Relaxed structures from a DFT study of CuAl2 (I4/mcm); C16 structure, in tension along [001]

They can include metastable forms, forms that only their symmetry keeps from distorting, and reference structures, such as a clean host or a free molecule. Many lattices were held, and may come from another functional.

The crystal (CuAl2), relaxed in r2SCAN with its tensile strain held at 1% and its other strains free:
{"group": "I4/mcm", "cell": {"a": 5.971, "c": 4.855}, "sites": [["Al", "8h", 0.1601, 0.3399, 0], ["Cu", "4a", 0, 0, 0.25]]}

The crystal (CuAl2), relaxed in r2SCAN with its tensile strain held at 2.5% and its other strains free:
{"group": "I4/mcm", "cell": {"a": 5.95, "c": 4.927}, "sites": [["Al", "8h", 0.161, 0.339, 0.5], ["Cu", "4a", 0, 0, 0.25]]}

The crystal (CuAl2), relaxed in r2SCAN with its tensile strain held at 5% and its other strains free:
{"group": "I4/mcm", "cell": {"a": 5.914, "c": 5.047}, "sites": [["Al", "8h", 0.1628, 0.3372, 0.5], ["Cu", "4a", 0, 0, 0.25]]}

The crystal (CuAl2), relaxed in r2SCAN with its tensile strain held at 7.5% and its other strains free:
{"group": "I4/mcm", "cell": {"a": 5.86, "c": 5.167}, "sites": [["Al", "8h", 0.1656, 0.3344, 0.5], ["Cu", "4a", 0, 0, 0.25]]}

The crystal (CuAl2), relaxed in r2SCAN with its tensile strain held at 5.63% and its other strains free:
{"group": "I4/mcm", "cell": {"a": 5.903, "c": 5.077}, "sites": [["Al", "8h", 0.1634, 0.3366, 0.5], ["Cu", "4a", 0, 0, 0.25]]}

The crystal (CuAl2), relaxed in r2SCAN with its tensile strain held at 6.88% and its other strains free:
{"group": "I4/mcm", "cell": {"a": 5.874, "c": 5.137}, "sites": [["Al", "8h", 0.1647, 0.3353, 0.5], ["Cu", "4a", 0, 0, 0.25]]}

The crystal (CuAl2), relaxed in r2SCAN with its tensile strain held at 6.25% and its other strains free:
{"group": "I4/mcm", "cell": {"a": 5.89, "c": 5.107}, "sites": [["Al", "8h", 0.164, 0.336, 0.5], ["Cu", "4a", 0, 0, 0.25]]}

The crystal (CuAl2), relaxed in PBEsol with its tensile strain held at 1% and its other strains free:
{"group": "I4/mcm", "cell": {"a": 5.982, "c": 4.874}, "sites": [["Al", "8h", 0.1599, 0.3401, 0], ["Cu", "4a", 0, 0, 0.25]]}

The crystal (CuAl2), relaxed in PBEsol with its tensile strain held at 2.5% and its other strains free:
{"group": "I4/mcm", "cell": {"a": 5.959, "c": 4.947}, "sites": [["Al", "8h", 0.1608, 0.3392, 0.5], ["Cu", "4a", 0, 0, 0.25]]}

The crystal (CuAl2), relaxed in PBEsol with its tensile strain held at 5% and its other strains free:
{"group": "I4/mcm", "cell": {"a": 5.922, "c": 5.067}, "sites": [["Al", "8h", 0.1625, 0.3375, 0.5], ["Cu", "4a", 0, 0, 0.25]]}

The crystal (CuAl2), relaxed in PBEsol with its tensile strain held at 7.5% and its other strains free:
{"group": "I4/mcm", "cell": {"a": 5.871, "c": 5.188}, "sites": [["Al", "8h", 0.1649, 0.3351, 0.5], ["Cu", "4a", 0, 0, 0.25]]}

The crystal (CuAl2), relaxed in PBEsol with its tensile strain held at 6.25% and its other strains free:
{"group": "I4/mcm", "cell": {"a": 5.899, "c": 5.128}, "sites": [["Al", "8h", 0.1636, 0.3364, 0.5], ["Cu", "4a", 0, 0, 0.25]]}

The crystal (CuAl2), relaxed in PBEsol with its tensile strain held at 5.63% and its other strains free:
{"group": "I4/mcm", "cell": {"a": 5.911, "c": 5.098}, "sites": [["Al", "8h", 0.163, 0.337, 0.5], ["Cu", "4a", 0, 0, 0.25]]}

The crystal (CuAl2), relaxed in PBEsol with its tensile strain held at 10% and its other strains free:
{"group": "I4/mcm", "cell": {"a": 5.827, "c": 5.309}, "sites": [["Al", "8h", 0.1677, 0.3323, 0.5], ["Cu", "4a", 0, 0, 0.25]]}

The crystal (CuAl2), relaxed in PBEsol with its tensile strain held at 8.75% and its other strains free:
{"group": "I4/mcm", "cell": {"a": 5.845, "c": 5.248}, "sites": [["Al", "8h", 0.1664, 0.3336, 0.5], ["Cu", "4a", 0, 0, 0.25]]}

The crystal (CuAl2), relaxed in PBEsol with its tensile strain held at 6.88% and its other strains free:
{"group": "I4/mcm", "cell": {"a": 5.884, "c": 5.158}, "sites": [["Al", "8h", 0.1642, 0.3358, 0.5], ["Cu", "4a", 0, 0, 0.25]]}

The crystal (CuAl2), relaxed in PBEsol with its tensile strain held at 12.5% and its other strains free:
{"group": "I4/mcm", "cell": {"a": 5.776, "c": 5.429}, "sites": [["Al", "8h", 0.1709, 0.3291, 0.5], ["Cu", "4a", 0, 0, 0.25]]}

The crystal (CuAl2), relaxed in PBEsol with its tensile strain held at 11.87% and its other strains free:
{"group": "I4/mcm", "cell": {"a": 5.795, "c": 5.399}, "sites": [["Al", "8h", 0.1698, 0.3302, 0.5], ["Cu", "4a", 0, 0, 0.25]]}

The crystal (CuAl2), relaxed in PBEsol with its tensile strain held at 11.25% and its other strains free:
{"group": "I4/mcm", "cell": {"a": 5.808, "c": 5.369}, "sites": [["Al", "8h", 0.1689, 0.3311, 0.5], ["Cu", "4a", 0, 0, 0.25]]}

The crystal (CuAl2), relaxed in RPBE with its tensile strain held at 1% and its other strains free:
{"group": "I4/mcm", "cell": {"a": 6.086, "c": 4.967}, "sites": [["Al", "8h", 0.1589, 0.3411, 0], ["Cu", "4a", 0, 0, 0.25]]}

The crystal (CuAl2), relaxed in RPBE with its tensile strain held at 2.5% and its other strains free:
{"group": "I4/mcm", "cell": {"a": 6.062, "c": 5.04}, "sites": [["Al", "8h", 0.1597, 0.3403, 0.5], ["Cu", "4a", 0, 0, 0.25]]}

The crystal (CuAl2), relaxed in RPBE with its tensile strain held at 5% and its other strains free:
{"group": "I4/mcm", "cell": {"a": 6.026, "c": 5.163}, "sites": [["Al", "8h", 0.1613, 0.3387, 0.5], ["Cu", "4a", 0, 0, 0.25]]}

The crystal (CuAl2), relaxed in RPBE with its tensile strain held at 7.5% and its other strains free:
{"group": "I4/mcm", "cell": {"a": 5.974, "c": 5.286}, "sites": [["Al", "8h", 0.1637, 0.3363, 0.5], ["Cu", "4a", 0, 0, 0.25]]}

The crystal (CuAl2), relaxed in RPBE with its tensile strain held at 10% and its other strains free:
{"group": "I4/mcm", "cell": {"a": 5.93, "c": 5.409}, "sites": [["Al", "8h", 0.1662, 0.3338, 0.5], ["Cu", "4a", 0, 0, 0.25]]}

The crystal (CuAl2), relaxed in RPBE with its tensile strain held at 8.75% and its other strains free:
{"group": "I4/mcm", "cell": {"a": 5.948, "c": 5.348}, "sites": [["Al", "8h", 0.1651, 0.3349, 0.5], ["Cu", "4a", 0, 0, 0.25]]}

The crystal (CuAl2), relaxed in RPBE with its tensile strain held at 12.5% and its other strains free:
{"group": "I4/mcm", "cell": {"a": 5.881, "c": 5.532}, "sites": [["Al", "8h", 0.1691, 0.3309, 0.5], ["Cu", "4a", 0, 0, 0.25]]}

The crystal (CuAl2), relaxed in RPBE with its tensile strain held at 11.87% and its other strains free:
{"group": "I4/mcm", "cell": {"a": 5.897, "c": 5.501}, "sites": [["Al", "8h", 0.1681, 0.3319, 0.5], ["Cu", "4a", 0, 0, 0.25]]}

The crystal (CuAl2), relaxed in RPBE with its tensile strain held at 11.25% and its other strains free:
{"group": "I4/mcm", "cell": {"a": 5.911, "c": 5.471}, "sites": [["Al", "8h", 0.1673, 0.3327, 0.5], ["Cu", "4a", 0, 0, 0.25]]}
